Simulation summary

With r²SCAN, we obtain for Nb3RuB7 [Cmcm, orthorhombic] a Nb 4d PDOS at E_F (states/eV/Nb atom) of 0.51, a Ru 4d PDOS at E_F (states/eV/Ru atom) of 0.43 and a B 2p PDOS at E_F (states/eV/B atom) of 0.089.
Calculations on LaZn7 [Immm, orthorhombic] with r²SCAN yield a La 5d PDOS at E_F (states/eV/La atom) of 0.84, a La 4f PDOS at E_F (states/eV/La atom) of 0.11 and a Zn 3d PDOS at E_F (states/eV/Zn atom) of 0.006.
Calculations on Sr2Au4SnSi3 [P-4m2, tetragonal] with r²SCAN yield a Sr 4d PDOS at E_F (states/eV/Sr atom) of 0.30, an Au 5d PDOS at E_F (states/eV/Au atom) of 0.11, a Sn 5s PDOS at E_F (states/eV/Sn atom) of 0.089, a Sn 5p PDOS at E_F (states/eV/Sn atom) of 0.34 and a Si 3p PDOS at E_F (states/eV/Si atom) of 0.45.
With r²SCAN, we obtain for Ti4IrAg [P4/mmm] a Ti 3d PDOS at E_F (states/eV/Ti atom) of 0.50, an Ir 5d PDOS at E_F (states/eV/Ir atom) of 0.17 and an Ag 4d PDOS at E_F (states/eV/Ag atom) of 0.060.
With r²SCAN, we obtain for Zr6IrPt [I4/mmm, tetragonal] a Zr 4d PDOS at E_F (states/eV/Zr atom) of 0.81, an Ir 5d PDOS at E_F (states/eV/Ir atom) of 0.30 and a Pt 5d PDOS at E_F (states/eV/Pt atom) of 0.24.
With r²SCAN, we obtain for Ti2PdAu6 [C2/m] a Ti 3d PDOS at E_F (states/eV/Ti atom) of 1.44, a Pd 4d PDOS at E_F (states/eV/Pd atom) of 0.31 and an Au 5d PDOS at E_F (states/eV/Au atom) of 0.11.
With r²SCAN, we obtain for Eu2SnO4 [Pbam, orthorhombic] a Eu 5d PDOS at E_F (states/eV/Eu atom) of 0.017, a Eu 4f PDOS at E_F (states/eV/Eu atom) of 1.78, a Sn 5s PDOS at E_F (states/eV/Sn atom) of 0.021, a Sn 5p PDOS at E_F (states/eV/Sn atom) of 0.003 and an O 2p PDOS at E_F (states/eV/O atom) of 0.021.
With r²SCAN, we obtain for MgZrTi2N [P4/mmm, tetragonal] a Zr 4d PDOS at E_F (states/eV/Zr atom) of 0.95, a Ti 3d PDOS at E_F (states/eV/Ti atom) of 0.96 and a N 2p PDOS at E_F (states/eV/N atom) of 0.059.